Simulation summary

DFT (r2SCAN) gives TaW2GeSi5 (space group P4/nmm) an elastic shear modulus of 183 GPa and an E-modulus of 426 GPa.
DFT (r2SCAN) predicts that rhombohedral yttrium hafnium nitride YHfN2 (space group #166) has an elastic shear modulus of 164 GPa and an E-modulus of 396 GPa.
r²SCAN+rVV10 predicts that cubic barium hafnium arsenide Ba4HfAs4 (space group #218) has an elastic shear modulus of 18 GPa and an E-modulus of 48 GPa.
r²SCAN+rVV10 predicts that triclinic Ti(NH3)2(CH4)F4·H2O (space group #1) has an elastic shear modulus of 4 GPa and an E-modulus of 10 GPa.
r²SCAN+D4 predicts that trigonal zirconium nitride Zr5N4 (space group #164) has an elastic shear modulus of 106 GPa and an E-modulus of 275 GPa.
r²SCAN+rVV10 gives K4Ag2InAlAs4 (space group I222) an elastic shear modulus of 17 GPa and an E-modulus of 43 GPa.
DFT (r2SCAN) predicts that Ag2Cd2GaAsSe6 (space group Cm) has an elastic shear modulus of 13 GPa and an E-modulus of 35 GPa.
DFT (r2SCAN) predicts that tetragonal yttrium copper germanide YCu2Ge2 (space group #139) has an elastic shear modulus of 61 GPa and an E-modulus of 155 GPa.
DFT (r2SCAN) gives tetragonal CeBiNSe2 (space group #129) an elastic shear modulus of 19 GPa and an E-modulus of 51 GPa.
DFT (r2SCAN) predicts that Ta2Fe4GaAl (space group P4/mmm) has an elastic shear modulus of 155 GPa and an E-modulus of 384 GPa.
DFT (r2SCAN) predicts that monoclinic Fe7Ge3S13 (space group #9) has an elastic shear modulus of 19 GPa and an E-modulus of 49 GPa.
DFT (r2SCAN) predicts that trigonal scandium zirconium tantalum nitride ScZrTa2N4 (space group #164) has an elastic shear modulus of 166 GPa and an E-modulus of 420 GPa.